Calculated properties

Formula & Symmetry & Method & Remark & Result & observed \\
\hline
CaCuScTe2Se & Cmcm & r2SCAN & - & closest Cu–Se contact distance 2.45 Å; closest Cu–Te contact distance 2.59 Å; closest Sc–Se contact distance 2.80 Å; closest Ca–Se contact distance 3.01 Å & - \\
Nb4Ti2Ge5 & Ibam & r2SCAN & - & mean Bader charge on titanium atoms 1.11 e; mean Bader charge on niobium atoms 0.85 e; mean Bader charge on germanium atoms -1.12 e & - \\
GaInMn2O6 & R3 & r2SCAN+U & - & spin splitting between the valence band edges 1.88 eV; CBM offset between the two spin channels 1.24 eV & - \\
Al6PtGd2Si4 & R-3m & r2SCAN & - & DOS at E_F 0.23 per eV per atom & - \\
Al4ZnPd5 & P4/mmm & r2SCAN & - & number of 4d electrons per palladium atom in filled states 9.4; centroid of the occupied Pd 4d PDOS (E_F = 0) -3.98 eV; number of 3d electrons per zinc atom in filled states 10; centroid of the occupied Zn 3d PDOS (E_F = 0) -7.59 eV; number of 3p electrons per aluminum atom in filled states 2.2; centroid of the occupied Al 3p PDOS (E_F = 0) -4.31 eV & - \\
HfNa8Sb4 & Fd-3m & r2SCAN+rVV10 & - & average electron effective mass 0.92 mₑ & - \\
spinel MoAg2O4 & - & r2SCAN & - & bulk/shear modulus ratio 7.52; longitudinal speed of sound 4.00 km/s; shear sound velocity 1.35 km/s; average sound velocity 1.53 km/s; Debye temperature (Θ_D) 188 K; κ_L,min 0.63 W m⁻¹ K⁻¹ & - \\
In2Ni6C & Fm-3m & r2SCAN & - & mean Bader charge on nickel atoms -0.03 e; mean Bader charge on indium atoms 0.55 e; mean Bader charge on carbon atoms -0.93 e & - \\
DyKO2 & R-3m & HSE06 & 4f levels left out & calculated minimum direct energy gap 5.66 eV & - \\
GaAgI4 & I-4 & r2SCAN+rVV10 & - & closest Ga–I contact distance 2.57 Å; closest Ag–I contact distance 2.82 Å & - \\
Tl2CsPBr6 & R3m & r2SCAN+rVV10 & - & calculated minimum direct energy gap 2.68 eV; bandgap calculated with spin–orbit coupling (SOC) 2.30 eV & - \\
MgZrZn2 & P4/mmm & r2SCAN & - & DOS at E_F 0.38 per eV per atom & - \\
vacancy-ordered double perovskite Cs2SnCl6 & Fm-3m & r2SCAN+rVV10 & - & valence-band separation E_v1 − E_v2 0.00 eV & - \\
CaLaPd2 & Amm2 & r2SCAN & - & mean Bader atomic volume of calcium 14.5 Å³; mean Bader atomic volume of lanthanum 23.7 Å³; mean Bader atomic volume of palladium 29.7 Å³ & - \\
C14H16O2 & P-1 & r2SCAN+rVV10 & - & mean Bader atomic volume of carbon 8.2 Å³; mean Bader atomic volume of hydrogen 6.6 Å³; mean Bader atomic volume of oxygen 15.6 Å³ & - \\
Co2Ru2Ir5 & P-1 & r2SCAN & - & size of the spin moment per cobalt atom with spin-orbit interaction included 1.76 Bohr magnetons & - \\
Pd5TlSb & P4/mmm & r2SCAN & - & atomic volume 17.6 Å3/atom & - \\
Sr2Pd6GaAs & R-3m & r2SCAN & - & number of 4s electrons per arsenic atom in filled states 1.5; centroid of the occupied As 4s PDOS (E_F = 0) -12.05 eV; number of 4p electrons per arsenic atom in filled states 3.8; centroid of the occupied As 4p PDOS (E_F = 0) -3.81 eV & - \\
RhMo2Nb3 & P4/mmm & r2SCAN & - & 400–700 nm absorption cross section per volume of a sphere in water in the small-particle limit 10 μm²/μm³; 700–1350 nm absorption cross section per volume of a sphere in water in the small-particle limit 2.4 μm²/μm³ & - \\
SnZr3O4F6 & Fm-3m & r2SCAN & - & zz component of the Zr electric-field-gradient tensor in its principal axis system 5.04 ×10²¹ V/m²; Zr-site field-gradient asymmetry parameter 0.00; absolute value of the nuclear quadrupole coupling constant of zirconium 21.5 MHz; highest Zr NQR frequency 6.44 MHz; zz component of the Sn electric-field-gradient tensor in its principal axis system 0.00 ×10²¹ V/m²; zz component of the O electric-field-gradient tensor in its principal axis system 1.71 ×10²¹ V/m² & - \\
ZnF2 & Pbcn & GW (G0W0@r2SCAN) & - & calculated minimum direct energy gap 8.13 eV; quasiparticle weight at the valence band maximum 0.81; QP weight at the CBM 0.87; bandgap calculated with spin–orbit coupling (SOC) 8.12 eV; calculated smallest direct gap including spin–orbit coupling (SOC) 8.12 eV & ZnF2 (P42/mnm): band gap = 7.0 eV \\
Mo3Ca2O8 & P-1 & r2SCAN+U & - & hydrostatic pressure coefficient of the energy gap 1.5 meV/GPa; calculated band gap volume deformation potential -0.18 eV; calculated dE_g^dir/d ln V 0.81 eV; volume dependence of the magnetic moment, ∂ln m/∂ln V 0.29; bulk modulus 123 GPa & - \\
Ca4Nb2O9 & P-1 & r2SCAN shifted to the HSE06 gap & - & long-wavelength index of refraction 2.03; optical dielectric constant 4.12; refractive index at 589 nm 2.08; birefringence Δn at long wavelengths 0.041; birefringence at 589 nm 0.044; V_d 30 & - \\
Bi3ZrSr & Pbcm & r2SCAN+rVV10 & - & ρλ product along the least favorable axis 283 ×10⁻¹⁶ Ω m² & - \\